{"compound": "hafnium telluride Hf2Te5", "space_group": "P-3m1", "method": "r²SCAN", "formation energy [eV atom⁻¹]": -0.83}
{"compound": "AuAlWO6", "space_group": "P1", "method": "r²SCAN", "formation energy [eV atom⁻¹]": -1.89}
{"compound": "sodium lithium tin telluride Na4Li8Sn3Te12", "space_group": "C2", "method": "HSEsol", "formation energy [eV atom⁻¹]": -0.75}
{"compound": "La2SiN2S2", "space_group": "P2_1", "method": "r²SCAN+rVV10", "formation energy [eV atom⁻¹]": -1.84}
{"compound": "LaY2P3", "space_group": "C2/m", "method": "r²SCAN+rVV10", "formation energy [eV atom⁻¹]": -1.84}
{"compound": "yttrium niobium oxide YNbO3", "space_group": "Pbcn", "method": "r²SCAN", "formation energy [eV atom⁻¹]": -3.31}
{"compound": "gold hafnium oxide Au2Hf2O5", "space_group": "P4/mbm", "method": "r²SCAN", "formation energy [eV atom⁻¹]": -2.28}
{"compound": "BaTeSe2", "space_group": "P-42_1m", "method": "r²SCAN+rVV10", "formation energy [eV atom⁻¹]": -1.28}
{"compound": "zinc-blende InAs", "space_group": "F-43m", "method": "r²SCAN+rVV10", "formation energy [eV atom⁻¹]": -0.36, "experimental value": "formation enthalpy -58.6 kJ/mol (298 K)"}
{"compound": "PdC", "space_group": "P-3", "method": "r²SCAN+rVV10", "formation energy [eV atom⁻¹]": 0.07}
{"compound": "Sn2GeAs4", "space_group": "C2/m", "method": "r²SCAN+rVV10", "formation energy [eV atom⁻¹]": -0.04}
{"compound": "RuN2O7", "space_group": "P2/m", "system": "spin polarization neglected", "method": "r²SCAN+rVV10", "formation energy [eV atom⁻¹]": -0.30}
{"compound": "BaVAg6 intermetallic", "space_group": "C2/m", "method": "r²SCAN", "formation energy [eV atom⁻¹]": -0.07}
{"compound": "copper gallium antimonide Cu3Ga2Sb3", "space_group": "P2_1/c", "method": "r²SCAN+rVV10", "formation energy [eV atom⁻¹]": -0.05}
{"compound": "Ag2GeRuS4", "space_group": "P2/m", "system": "spin polarization neglected", "method": "r²SCAN+rVV10", "formation energy [eV atom⁻¹]": -0.34}
{"compound": "copper tungsten oxide CuWO3", "space_group": "C2/m", "method": "r²SCAN", "formation energy [eV atom⁻¹]": -1.61}
{"compound": "scandium titanium niobium oxide ScTiNbO6", "space_group": "Pmmn", "system": "spin polarization neglected", "method": "r²SCAN", "formation energy [eV atom⁻¹]": -3.31}
{"compound": "bismuth iridium oxide BiIrO3", "space_group": "R-3", "method": "r²SCAN+rVV10", "formation energy [eV atom⁻¹]": -0.89}
{"compound": "Sr3Fe2CoZn3As6", "space_group": "Pmmn", "method": "r²SCAN", "formation energy [eV atom⁻¹]": -0.68}
{"compound": "ruthenium boride Ru3B4", "space_group": "P6_3/mmc", "method": "r²SCAN", "formation energy [eV atom⁻¹]": -0.36}
{"compound": "AlV2O4", "space_group": "P4122", "method": "r²SCAN+U", "formation energy [eV atom⁻¹]": -2.68}
{"compound": "SnP2O7", "space_group": "R-3", "method": "r²SCAN", "formation energy [eV atom⁻¹]": -2.23}
{"compound": "BaSi(PO4)2", "space_group": "C2/m", "method": "r²SCAN", "formation energy [eV atom⁻¹]": -2.83}
{"compound": "Ni6Ir intermetallic", "space_group": "C2", "method": "r²SCAN", "formation energy [eV atom⁻¹]": -0.01}
{"compound": "SnGeC", "space_group": "Cmmm", "method": "r²SCAN", "formation energy [eV atom⁻¹]": 0.07}
{"compound": "Li2Bi4Se7", "space_group": "R-3m", "method": "r²SCAN+D4", "formation energy [eV atom⁻¹]": -0.62}
{"compound": "Be37Si5P26", "space_group": "C222", "method": "r²SCAN", "formation energy [eV atom⁻¹]": -0.28}
{"compound": "Mg2Fe2SnRu2O12", "space_group": "C2/m", "method": "r²SCAN", "formation energy [eV atom⁻¹]": -1.61}
{"compound": "scandium gold germanide ScAuGe", "space_group": "F-43m", "method": "SCAN", "formation energy [eV atom⁻¹]": -0.97}
{"compound": "Mn3Bi intermetallic", "space_group": "P6_3/mmc", "method": "r²SCAN", "formation energy [eV atom⁻¹]": 0.16}
{"compound": "zinc molybdenum nitride ZnMoN2", "space_group": "P6_3mc", "method": "r²SCAN", "formation energy [eV atom⁻¹]": -0.43}
{"compound": "Rb3SeS2", "space_group": "Immm", "method": "r²SCAN+rVV10", "formation energy [eV atom⁻¹]": -1.08}